At the AK13 level, Cs2KAc3Te6 in C2/m shows a relative permittivity ε<sub>r</sub> (electronic contribution, averaged over directions) of 4.389 and a n<sub>avg</sub> (long-wavelength limit, mean over directions) of 2.095.
At the r2SCAN+D3(BJ)-ATM level, ZnHgS2 in Pmn21 (remark: doubtful) shows a relative permittivity ε<sub>r</sub> (electronic contribution, averaged over directions) of 6.872 and a n<sub>avg</sub> (long-wavelength limit, mean over directions) of 2.621.
At the r²SCAN level, Al<sub>3</sub>AsBP<sub>3</sub> in Pmm2, #25 (+1.5% (001) biaxial strain) (remark: doubtful) shows a relative permittivity ε<sub>r</sub> (electronic contribution, averaged over directions) of 8.571 and a n<sub>avg</sub> (long-wavelength limit, mean over directions) of 2.928.
At the r2SCAN+D4 level, BiLaNa<sub>2</sub>Se<sub>4</sub> in P2/m, #10 shows a relative permittivity ε<sub>r</sub> (electronic contribution, averaged over directions) of 6.887 and a n<sub>avg</sub> (long-wavelength limit, mean over directions) of 2.624.